Computed values

| Compound | System | Functional | Remark | Result |
|---|---|---|---|---|
| 180° polarization domain wall on the (010) plane of orthorhombic Zr0.929Ce0.071O2 (space group No. 29, Pca2_1) | Pbca-type wall with reversal of the tetragonal pattern, polar layer facing polar layer, one random supercell of 168 sites | r2SCAN+rVV10 | - | a-axis length of the single-domain crystal 5.291 Å; lattice constant b (of a single domain) 5.092 Å; cell length c (monodomain) 5.114 Å |
| HCOOH* → HCO* + OH* on Mo(110) precovered with 10.7 O atoms/nm² | in-plane cell area 1.12 nm² | r2SCAN+rVV10//rev-vdW-DF2 | not checked against measurements; the layer rearranges into a lower form than its reference; the layer has a lower arrangement that the search missed | reaction energy with each species adsorbed separately -1.68 eV |
| gaseous Pd(CO)2 | name: dicarbonylpalladium | PBE0-D3(BJ)//ωB97X-D3(BJ) | not checked against measurements | IE_v 8.55 eV; adiabatic ionisation potential (AIP) 8.42 eV; vertical first electron affinity 0.47 eV; adiabatic electron affinity (AEA) 0.65 eV; first VDE of the corresponding monoanion 0.78 eV |
| vacuum-separated Hf0.5Zr0.5O2 (111) slab containing 5 cation layers and constructed from the monoclinic structure (space group P21/c) | Hf planes alternating with Zr planes, NH3 coverage: 3 per 49 Å² cell on each face | PBEsol on r2SCAN+rVV10 geometries | not checked against measurements; sensitive to the arrangement of H | unsigned vacuum potential jump ΔV_vac between opposite faces 0.57 eV |
| loss of one H atom from adsorbed AlH2Cl to the Cu(111) surface, leaving AlHCl* and H* | - | optB88-vdW//rev-vdW-DF2 | this method puts whole depositions too far uphill | reaction energy with each species adsorbed separately -0.07 eV |
| amorphous mixed oxide of indium, gallium and zinc in the atomic proportions 2:1:1 | Ga atom (bonded to 4 O; 3.93 Å from the defect) at interstitial H (charge -1; as H on metal; nearest metals Zn at 1.7 Å, In at 2.0 Å, Ga at 2.7 Å, In at 3.2 Å and In at 3.3 Å) | HSE06 on r2SCAN geometries | such values missed their lab check; a learned potential made the glass; usually not the lowest form at this charge | ⁷¹Ga quadrupole coupling C_Q (eQV_zz/h) -20.2 MHz |
| cubic indium oxide | Cu_In, charge 0, spin 1, on the In site with 6 O at a mean 2.18 Å, about S6 symmetry, nucleus: In with 6 O at 2.13 to 2.24 Å, 3.81 Å from the atom with the most spin, mean of 6 alike | r2SCAN on HSE06 geometries | - | Voronoi spin population of the atom 0.002 electrons |
| hydrogenated amorphous carbon with 36 atomic percent hydrogen (simulated as C96H54) | reaction C=C + HF → C(F)-CH of one molecule with one C=C bond, at one 1.35 Å bond picked for a low transition state, with the attacked C bonded to 3 C, and the double bond's other C to 3 C at angles of 109° and 115° to the bond, in the product | r2SCAN+rVV10 | the glass is a bond-switching model | distance from the attacked C to the double bond's other C 1.54 Å; C–F distance (attacked atom to the molecule's F) 1.50 Å; F–H distance (F from the molecule, H the transferred atom) 2.09 Å; distance from the double bond's other C to the transferred H 1.10 Å |
| gaseous MoF⁻ | anion of: molybdenum monofluoride | ωB97M-V//ωB97X-D3(BJ) | a ground state's spin is unsure | multiplicity of the electronic ground state 5 |
| O-site N dopant in amorphous InGaZnO (In/Ga/Zn = 1/3/2) | O position with first-shell Ga at 1.82, 1.88 Å and Zn at 1.94 Å in the undefected host, EF at the CB minimum, (1/2)N2 and (1/2)O2 as energy references | HISS | a learned potential made the glass; not checked against measurements, and a related check on crystals missed; a single hole may be bound too weakly; one site in one model | formation energy at charge 0 4.71 eV |
| gas-phase dissociative electron attachment e⁻ + Zr(NH2)(NMe2)2 → Zr(NMe2)2⁻ + NH2 | - | PBE0-D3(BJ)//ωB97X-D3(BJ) | not checked against measurements | thermochemical threshold at 0 K 4.06 eV |
| free-standing (100) slab of tetragonal (P42/nmc) ZrO2 with 8 cation layers | orientation given for a 3.6 × 3.6 × 5.2 Å bulk cell, each surface with 3 NH in place of 3 O per 37 Å² | PBEsol on r2SCAN+rVV10 geometries | not checked against measurements; it may have no barrier to the lower form; only metastable | surface energy per unit area (mean of both faces, relative to the crystal and free NH3 and H2O at 0 K) 2.6 J m-2; relative energy (references: monoclinic P21/c bulk, free NH3 and free H2O, 0 K) 829.7 meV per cation |